DFT results

## Aurivillius-phase SrBi2Ta2O9 in Cmc21, Sn on Ta's site
r2SCAN results
d_min(Sn–O), q = +1: 2.01 Å
Sn off-site displacement, q = +1: 0.07 Å
d_min(Sn–O), q = -1: 2.01 Å
Sn off-site displacement, q = -1: 0.03 Å

## trigonal lithium niobate, Sn(Nb)
r2SCAN results
remark: this charge state isn't settled
d_min(Sn–O), q = +3: 1.96 Å
Sn off-site displacement, q = +3: 0.37 Å